DFT results

compound & symmetry & theory & remark & longitudinal speed of sound in a polycrystal [km/s] & transverse speed of sound in a polycrystal [km/s] & elastic Debye temperature [K] \\
\hline
FeLiCs2Cl6 & Fm-3m & PET-OMat-S (machine-learned potential) & not the ground state & 3.081 & 1.451 & 161.6 \\